DFT results

HSE predicts that Cr on In's site in bixbyite In2O3 [Ia-3] (charge +2, spin 1/2, on the In site with 6 O at a mean 2.19 Å, about C2 symmetry, nucleus: In with 6 O at 2.12 to 2.32 Å, 3.35 Å from the atom with the most spin, mean of 2 alike) has a NQCC of ¹¹⁵In of -95.2 MHz, an asymmetry of the EFG tensor of 0.68, a net unpaired spin inside the atomic Voronoi polyhedron of 0.004 electrons, a Ns↑ − Ns↓ in the atom's PAW sphere of 0.002 electrons, a p contribution to the site's PAW-sphere spin magnetisation of 0.002 electrons and a d-orbital spin population in the atom's PAW sphere of 0.001 electrons. r2SCAN on HSE06 geometries gives N on O's site next to W on In's site in InGaZnO4 [P2/m] (Ga and Zn ordered in rows, charge +1, spin 1/2, on the In site with 6 O at a mean 2.19 Å and the O site with 1 Ga and 3 In at a mean 2.15 Å, about Cs symmetry, nucleus: In with 6 O at 2.15 to 2.23 Å, 3.32 Å from the atom with the most spin, mean of 2 alike) (remark: sensitive to the k-mesh) a NQCC of ¹¹⁵In of 171 MHz and a net unpaired spin inside the atomic Voronoi polyhedron of 0.025 electrons. DD-PBE0 on HSE06 geometries gives In on Hf's site next to Sn on Hf's site in monoclinic HfO2 [P21/c] (charge 0, spin 1/2, about C1 symmetry, nucleus: In with 7 O at 2.10 to 2.38 Å, part of the defect, 2.22 Å from the atom with the most spin) (remark: a lower, rearranged state exists) a NQCC of ¹¹⁵In of 118 MHz and a net unpaired spin inside the atomic Voronoi polyhedron of -0.004 electrons.